r²SCAN run on monoclinic BaIn(AsO₄)₂ in C2/m, No. 12 finished: mean atomic volume = 15.7 Å^3/atom